Simulation summary

r²SCAN on r²SCAN+rVV10 geometries gives the reaction Si-O + H2 → Si-H + H-O of one molecule with one Si-O bond in non-crystalline Zn$_{2}$SiO$_{4}$ (attack on Si with 4 O ligands, at one bond of length 1.6 Å selected for a low TS, leaving O attached to 1 Si and 1 Zn at 109° relative to the bond) (remark: not checked against measurements; a learned potential made the glass; the search is unsure in glasses with a metal) an energy of the molecule beside the bond before it reacts (relative to the free gas and the empty glass) of 0.09 eV. r²SCAN+rVV10 gives a 6-atom tin nucleus on the surface of monolayer MoSe$_{2}$ (most stable cluster geometry obtained, surface reaction not included) (remark: this method missed its lab check) a binding energy per atom against isolated adatoms (positive if bound) of 1.68 eV, an energy to detach one atom as an isolated adatom of 2.39 eV, a binding energy per atom against free atoms (positive if bound) of 2.79 eV, an energy to split into adsorbed clusters of 4 and 2 atoms of 2.88 eV and an energy to split into adsorbed clusters of 3 and 3 atoms of 3.18 eV.